Computed values

1. TmV6Sn6 (space group #191): r2SCAN bulk modulus 130 GPa
2. MnNbSe4 (space group #12): r²SCAN+rVV10 site moments (Mn) 3.64 μB, site moments (Nb) 0.37 μB
3. CuPd3Te6 (space group #146): r2SCAN bulk modulus 76 GPa
4. C13H10ClNO3S (space group #2): r²SCAN+rVV10 elastic constant (C11) 21.7 GPa, elastic constant (C12) 9.2 GPa, elastic constant (C13) 8.8 GPa, elastic constant (C22) 22.5 GPa, elastic constant (C23) 11.1 GPa, elastic constant (C33) 21.4 GPa
5. LaY5Mg6 (space group #65): r2SCAN field gradient Vzz (La) -0.26 ×10²¹ V/m², field gradient's asymmetry (La) 0.38, quadrupole coupling size (La) 1.31 MHz, highest NQR line (La) 0.277 MHz
6. NaZnPO4 (space group #14): r2SCAN nearest neighbours (P–O) 1.53 Å, nearest neighbours (Zn–O) 1.93 Å, nearest neighbours (Na–O) 2.28 Å
7. Ca2ScVO6 (space group #14): r2SCAN electron mass (along b) 1.2 m_e, electron mass (at 19° from c) 1.3 m_e, electron mass (at 19° from the normal to the bc plane) 1.4 m_e
8. Nd(HSeO3)(SeO3)·2H2O (space group #19): r²SCAN+rVV10 electron mass within layers 3.7 m_e, electron density of states mass 4.9 m_e, effective density of conduction states at 300 K 2.7e+20 per cm³, distance to the next conduction band 0.00 eV, hole mass 8.4 m_e, hole mass within layers 6.1 m_e
9. La4RhCu (space group #11): r2SCAN elastic constant (C46) -2.9 GPa
10. Tl3Y3NpSe8 (space group #166): r²SCAN+rVV10 nearest neighbours (Np–Se) 2.84 Å, nearest neighbours (Y–Se) 2.86 Å, nearest neighbours (Tl–Se) 3.29 Å
11. LiPtAl2 (space group #225): r2SCAN interband ε2 (0.5 eV) 30, interband ε2 (0.75 eV) 21, interband ε2 (1 eV) 8.6, interband ε2 (1.25 eV) 3.3, interband ε2 (1.5 eV) 1.8, interband ε2 (2 eV) 0.81
12. Rb8Au3O2 (space group #2): r2SCAN calculated band gap with spin-orbit coupling 0.00 eV
13. KPbNpCl6 (space group #163): r²SCAN+U magnetic moment 0.44 μB/atom
14. AgBiBr4 (space group P2/m): r²SCAN+rVV10 volume 31.0 Å³/atom
15. Ni3AgSi6 (space group #166): r2SCAN resistivity times mean free path along worst axis 65.1 ×10⁻¹⁶ Ω m²
16. RbAgMnCl4 (space group #11): r²SCAN+U+rVV10 field gradient Vzz (Rb) -1.91 ×10²¹ V/m², field gradient's asymmetry (Rb) 0.36, quadrupole coupling size (Rb) 6.17 MHz, highest NQR line (Rb) 3.15 MHz, field gradient Vzz (Ag) -5.06 ×10²¹ V/m², field gradient's asymmetry (Ag) 0.96